First-principles data

crystal & space group & case & functional & remark & result \\
\hline
Ba₂MnO₄ & I4/mmm, no. 139 & (100) surface plane, 9.8 Å film & HSE06 & not the ground state & total magnetic moment per atom 0.50 μ_B/atom \\
MgPb₂S₃ & P3̄m1, no. 164 & (112̄0) surface plane, 12.0 Å film & LDA & doubtful: the cells may differ in a second way, such as a distortion that only some of them made, so their differences needn't come from the stated change & calculated Eg 1.49 eV \\
AuInBi & R-3m & - & PET-MAD-S 1.6 (machine-learned potential) & - & average volume per atom 25.9 Å^3/atom \\
ScAgZn₄ & P6₃mc, no. 186 & - & HSE06 & - & average volume per atom 16.4 Å^3/atom \\
hexagonal InGaO₃ & - & Re_Ga, 1 in 6 & PBEsol+SOC & doubtful: the moment doesn't fit the electron count, so bands are partly filled on this k-mesh & total magnetic moment per cell 3.364 μ_B; max. atomic spin moment ms 2.335 μ_B; magnitude of the largest atomic orbital magnetic moment 0.091 μ_B \\
Cs₂AgGaCl₆ & Fm3̄m, no. 225 & (110) surface plane, 14.3 Å film & LDA & - & IP 6.67 eV \\
CaPtGa₆ & P4/mmm, no. 123 & Co_Pt, 1 in 4 & HSE06 & - & density of states within about 0.4 eV of the Fermi energy 0.250 states/eV per atom \\
TaNiP & Pnma, no. 62 & (010) surface plane, 5.3 Å film & HISS+SOC & - & calculated Eg 0.00 eV \\
Ti₄CoCu₃ & P4mm, no. 99 & Cd_Cu (next to 2 Co, 6 Cu and 6 Ti), 1 in 12 & HSE06 & - & density of states within about 0.4 eV of the Fermi energy 0.508 states/eV per atom \\
Lu₂Ni₂In & P4/mbm, no. 127 & - & SevenNet-0 (machine-learned potential) & - & average volume per atom 19.0 Å^3/atom \\
MnNi₃Zn₂ & P3̄m1, no. 164 & (101̄0) surface plane, 7.0 Å film & PBEsol & - & vacuum work function 4.47 eV \\
ScRhAu₂ & I4̄m2, no. 119 & - & PET-OMat-S (machine-learned potential) & - & ΔHf -0.65 eV atom⁻¹ \\
RuCuZn₂ & - & thin (110)-oriented layer, about 8 Å thick, with Ag for the outermost Cu & MGGAC & - & vacuum work function 4.67 eV \\
PtPd₂Ge₄ & R3̄m, no. 166 & (112̄0) surface plane, 3.9 Å film & r2SCAN & - & mean nearest-neighbour distance 2.456 angstrom; z_max − z_min of the slab's atomic positions 2.513 angstrom; shortest interatomic distance d_min 2.451 angstrom \\
Nb₇ReRh₈ & I4/mmm, no. 139 & middle pair & r2SCAN+SOC & - & density of states within about 0.4 eV of the Fermi energy 0.728 states/eV per atom \\
In8Te2Se3S3 & Cm & sheet, 2 layers & rVV10 & doubtful & IP 5.39 eV \\